DFT results

crystal & symmetry & measured & theory & remark & bulk modulus B [GPa] \\
\hline
simple cubic Ge & - & Ge (Fd-3m): bulk modulus 75.8 GPa & WC & - & 73 \\
TaNbN2 & Imm2 & - & PET-MAD-S 1.6+D3(BJ) (machine-learned potential) & - & 299 \\
scandium zinc germanide (ScZn2Ge) & P4/mmm & - & SevenNet-0 (machine-learned potential) & - & 91 \\
marcasite-type RuP2 & - & - & PET-MAD-S 1.6+D3(BJ) (machine-learned potential) & - & 148 \\
Al3In3P3Sb2As & Aem2 & - & PET-MAD-S 1.6 (machine-learned potential) & - & 59 \\
AlIn2P2Sb & Imm2 & - & PET-OMat-S (machine-learned potential) & - & 54 \\
lanthanum gadolinium oxide (LaGd3O6) & Pm & - & PBE & - & 123 \\
KAuTe5 & Ibam & - & MACE-MPA-0+D3(BJ) (machine-learned potential) & doubtful: it relaxed to a cell whose proportions differ from the given one's by over 8% & 26 \\